DFT results

We ran DFT (LDA) on yttrium-doped wurtzite GaN (8.33% of cation sites) ((0001) film, +2% biaxial strain, one Ga₄₄Y₄N₄₈ SQS) (remark: not checked against measurements) and found that its thickness coupling coefficient kt² is 6.2 %.
We ran DFT-r2SCAN on an O atom (bonded to 2 In, 1 Ga and 1 Zn; 3.37 Å from the defect) at an O vacancy (charge 0; the missing O was bonded to 3 In and 1 Ga; nearest metals Ga at 1.8 Å, In at 2.0 Å, In at 2.4 Å, In at 2.5 Å and Ga at 3.5 Å) in a-InGaZnO (In:Ga:Zn = 2:1:2) (remark: not checked against measurements; a learned potential made the glass; with the core hole its sign may differ) and found that its initial-state oxygen 1s core-electron binding energy minus its mean value in the film without defects is 0.46 eV and its O 1s binding energy shift in the initial-state approximation, relative to the same atom without the defect is 0.09 eV.
When benzotriazole adsorbed on dried amorphous SiO2, with strained, exposed Si and 1.4 free OH per nm² (coverage 0.69 per nm², intact) is calculated with rev-vdW-DF2//r2SCAN+rVV10 (remark: the same calculation in r2SCAN+rVV10 missed its lab check; one small patch, and a learned potential made the glass; the surface is metastable, as it has a lower form), the ΔE_ads (negative means binding) is -1.62 eV.
When the reaction Ru(EtCp)(NC4H4) → Ru(EtCp)* + NC4H4* (Ru(EtCp)(NC4H4) = (ethylcyclopentadienyl)(pyrrolyl)ruthenium) on bare Co(0001) slab (cell footprint 0.84 nm²) is calculated with rev-vdW-DF2//r2SCAN+rVV10 (remark: not checked against measurements), the reaction energy before product desorption, relative to the separated reactants is -1.86 eV.
When the reaction N-H* + Ru(tmm)(CO)3 → N-Ru(CO)3(tmm·H)* (Ru(tmm)(CO)3 = tricarbonyl(trimethylenemethane)ruthenium) at a full inhibitor layer of butylamine (bound by BuNH2 → C4H11N*; 1.7 per nm²) on amorphous Si3N4 with 4.3 NH2 and 4.3 NH per nm² (1.16 nm² cell) is calculated with ωB97M-V//r2SCAN+rVV10 (remark: not checked against measurements; a higher saddle may lie on the way; an unconfirmed saddle; its edge-sharing tetrahedra may be unusually reactive; one patch of a glass that a learned potential made; the slab has a lower form), the transition-state energy relative to the separated reactants is 0.69 eV, the barrier height measured from the adsorbed state is 1.56 eV and the inhibitor-induced shift in transition-state energy (inhibited minus uninhibited surface, each at its best site) is 0.14 eV.
We ran ωB97M-V/SMD//B3LYP-D4 on the intermediate in the aqueous cleavage of the Si-N bond of Si(OH)2-NH in the ring Si(OH)2NH(SiH2NH) (a cluster model of silicon nitride) by water (3 further explicit waters, in pure water, associative path; at this point: adduct) and found that its Si-N WBO (bond to leaving group) is 0.35, its IAO atomic charge at the Si centre is 1.78 e and its IAO charge on the leaving N is -0.96 e.
When SiCl₂_ads → SiCl_ads + Cl_ads on silicon-terminated CoSi₂(111) is calculated with harmonic transition-state theory on RPBE//rev-vdW-DF2, the log10(kf/s⁻¹) at 200 °C is 4.8, the log10(kf/s⁻¹) at 300 °C is 6.2, the log10(kf/s⁻¹) at 400 °C is 7.2, the lg(k_rev/s⁻¹) at 300 °C, site-normalised, unit coverages is 6.0 and the log10 γ at 300 °C, γ = reaction probability per gas-surface collision is 0.0.
We ran HSE06 (relaxed in HSE06) on an interstitial N₂ molecule in a-InGaO with In:Ga = 1:2 (relative to N₂ in the gas phase, for EF at the conduction band minimum) (remark: a learned potential made the glass; not checked against measurements; without dispersion) and found that its standard deviation σ of ΔEf(q = 0) over sites adjoining voids is 0.40 eV.
We ran transition-state theory on r2SCAN+rVV10 on the reaction [C4H7O]* + Ru(chd)(CO)3 → [C4H7O]Ru(chd)(CO)2* + CO (Ru(chd)(CO)3 = tricarbonyl(1,3-cyclohexadiene)ruthenium) at a full inhibitor layer of butanal (bound by butanal → C4H7O* + ½ H2; 3.8 per nm²), less one molecule per cell, on bare Ru(0001) slab (surface cell area 1.57 nm², p = 10 Pa) (remark: not checked against measurements; a spectator ligand has slipped on or left its metal; from a constrained structure, not a true saddle; the top may be a constrained point on the way into the layer; with estimated vibrations) and found that its log10 of the net rate per site in s⁻¹ at 150 °C, for this reaction in the absence of competing ones is -2.5, its log10 of the net rate per site in s⁻¹ at 250 °C, for this reaction in the absence of competing ones is -2.5 and its log10 of the net rate per site in s⁻¹ at 350 °C, for this reaction in the absence of competing ones is -2.4.
We ran ωB97M(2)//PBE0-D3(BJ) on the gas-phase reaction GaH2(SiMe3) → GaH + SiHMe3 (remark: not checked against measurements) and found that its reaction enthalpy at 298 K is 59.7 kJ mol⁻¹.
We ran ωB97M-V/SMD//B3LYP-D4 with 12 explicit outer waters plus a DLPNO-CCSD(T) correction found without them on the ionization of the monoanion [TeOF₃(OH)₂]⁻ to the dianion [TeO₂F₃(OH)]²⁻ and H⁺ in aqueous media (remark: the same calculation in ωB97M-V/SMD missed its lab check; the method's mean absolute error on like measurements is 1.9 log units) and found that its pKa (25 °C) is 6.7.
When cyclo-CH₂CH₂CH₂CH₂CH₂ adsorbed on Cu(111) is calculated with rev-vdW-DF2, the maximum C–C bond distance in the adsorbate is 1.55 Å.
We ran r2SCAN+rVV10 on the band of the rock of CH3 bonded to N (mixed with the rock of CH3 bonded to C; the higher in wavenumber of 2 such; one mode per cell) at the reacting site after the step Si-H* + Hf(NEtMe)4 → Si-NEtMe* + HfH(NEtMe)3 on Si(100)-(2×1)-H phase with all dimers doubly occupied as H–Si–Si–H (cell covering 1.2 square nanometres) (remark: the product may have lower forms) and found that its proportion of the band due to the named motion is 32 %.
We ran RPBE//rev-vdW-DF2 on the reaction hfac* → CHC(CF3)O* + CF3CO* on Rh(111) (hfac: hexafluoroacetylacetonate) (remark: not checked against measurements) and found that its surface reaction energy ΔE, each adsorbate in its own cell is -0.26 eV.
When a slab model of the tetragonal Hf₀.₅Zr₀.₅O₂ (110) surface (P42/nmc, free-standing, 6 cation layers) (Miller indices referred to a 3.6 × 3.6 × 5.2 Å cell, alternating Hf and Zr planes, 2 HF adsorbed per 26 Å² cell on each surface) is calculated with r2SCAN+rVV10 (remark: not checked against measurements; it may have no barrier to the lower form; only metastable), the distance between cation planes 1 and 2, counting inward from the surface (average of top and bottom faces) is 2.538 Å, the distance between cation planes 2 and 3, counting inward from the surface (average of top and bottom faces) is 2.526 Å and the distance between cation planes 3 and 4, counting inward from the surface (average of top and bottom faces) is 2.534 Å.
When methoxo(methyl)bis(methylcyclopentadienyl)hafnium adsorbed on a full inhibitor layer of bis(dimethylamino)dimethylsilane (bound by SiMe2(NMe2)2 + H* → SiC4H12N* + C2H7N; 1.7 per nm²), less one molecule per cell, on amorphous HfO2 with 6.7 OH per nm² (1.19 nm² cell, gas at 10 Pa) is calculated with transition-state theory on r2SCAN+rVV10 (remark: not checked against measurements; one patch of a glass that a learned potential made; with estimated vibrations), the log10 of the equilibrium fractional coverage by the intact molecule at 250 °C, ignoring reactions is -2.3.
We ran ωB97M-V//ωB97X-D3(BJ) on gaseous OsF5 (name: osmium pentafluoride) and found that its Os(5d) character of the attached electron's orbital at the anion's equilibrium geometry is 50 %, its F(2p) character of the attached electron's orbital at the anion's equilibrium geometry is 35 %, its Os(6s) character of the attached electron's orbital at the anion's equilibrium geometry is 9 %, its added-electron orbital character not attributable to occupied free-atom shells (geometry-optimized anion) is 4 % and its r.m.s. radius of the attached electron's orbital in the geometry-optimised anion is 1.6 Å.
We ran DFT-r2SCAN on a Ga atom (neighbours O at 1.81, 1.83, 1.83 and 1.89 Å; nearest metal Zn at 2.81 Å; 6.13 Å from the defect) at an O vacancy holding one H (charge 0; as H on metal; the missing O was bonded to 1 Ga and 2 Zn; nearest metals Zn at 1.5 Å, Zn at 2.1 Å, Ga at 2.7 Å, Ga at 3.0 Å and Ga at 3.4 Å) in amorphous gallium-zinc oxide (1:1 Ga:Zn) (remark: a learned potential made the glass; this form is never the stable one in HSE06) and found that its s-projected atomic spin population (PAW sphere) is 0.004 electrons, its p-orbital spin population in the atom's PAW sphere is 0.004 electrons and its l = 2 spin population in the atom's PAW augmentation sphere is 0.001 electrons.
We ran DFT-PBEsol on the face-centred cubic Ir(111) contact with a 4-atomic-layer rocksalt-structure TaN(001) interlayer (bottom-to-top order, 15:10:15 commensurate interface supercell (surface cells per layer), max. strain 1.5%, layer-to-layer twist of close-packed rows 4°, then 4°, top electrode twinned with respect to the bottom one) (remark: the same calculation in r2SCAN missed its lab check; an idealized interface) and found that its Wad between the TaN and the upper Ir is 4.04 J m-2.
We ran DFT-r2SCAN on an O atom (neighbours Ga at 1.86 Å (which has 4 O), In at 2.25 Å (4 O), Zn at 2.25 Å (4 O), In at 2.29 Å (6 O); 2.45 Å from the defect) at an O vacancy (charge 0; the missing O was bonded to 1 In, 1 Ga and 1 Zn; nearest metals Ga at 1.5 Å, In at 1.7 Å, Zn at 2.0 Å, Ga at 3.1 Å and Zn at 3.5 Å) in amorphous In-Ga-Zn oxide (In:Ga:Zn = 2:1:1) (remark: such values missed their lab check; a learned potential made the glass) and found that its ¹⁷O NMR quadrupolar coupling parameter C_Q is -2.66 MHz and its EFG asymmetry parameter η is 0.74.
When gaseous NH2I (name: iodoamine) is calculated with ωB97M-V without VV10//ωB97X-D3(BJ) (remark: not checked against measurements), the static electronic polarizability (αxx + αyy + αzz)/3 is 6.79 Å³.
We ran DFT-r2SCAN on a substitutional vanadium impurity at the Si site adjacent to a substitutional Cl impurity at the C site in 4H-SiC in P6₃mc, hexagonal (4H polytype, charge state -1, point group Cs) and found that its mean Cl–Si distance (defect Cl to 2 Si neighbours) is 2.217 Å and its net spin magnetic moment is 3 μB.
We ran RPBE//r2SCAN+rVV10 on the reaction Cl* + H* → HCl(g) (recombinative desorption) at neighbouring atoms of two dimers in one row (Ge-Cl and Ge-H) on otherwise H-covered Ge(001)-2×1 (2.56 nm² cell) (remark: r2SCAN+rVV10 missed its lab check on barriers; no saddle was found) and found that its activation energy Ea is 1.66 eV.
We ran HSE06 + Boltzmann transport with a constant mean free path on Rh₃Te₄ in C2/m, monoclinic (crystal structure from r²SCAN, cell edges b, c, a in order of increasing length) (remark: the same calculation in r2SCAN missed its lab check; a component's sign depends on the scattering that is assumed) and found that its ordinary ⟨RH⟩ (295 K, B → 0, orientation average) is 3.17 ×10⁻¹⁰ m³/C.